Calculated properties

IrCo<sub>2</sub> (P3m1), +1% uniaxial deformation along [1-100], cell otherwise fixed by DFT (PBE) -> net magnetization 0.00 μB/atom
Ag<sub>3</sub>BiO<sub>3</sub> (R3c) by PBE+D3 -> E<sub>f</sub> -0.41 eV atom⁻¹
GeSb<sub>2</sub>Se<sub>4</sub>, free-standing 2D crystal by DFT (PBEsol) (remark: doubtful) -> electron affinity (EA) 5.75 eV
LaAg<sub>2</sub>Al<sub>3</sub> (P6/mmm) by MACE-MPA-0 (machine-learned potential) -> Hill shear modulus 43.68 GPa, VRH-averaged elastic modulus E 111.7 GPa, C<sub>11</sub> 127.8 GPa, C<sub>12</sub> 54.32 GPa, C<sub>13</sub> 57.27 GPa, C<sub>33</sub> 169.9 GPa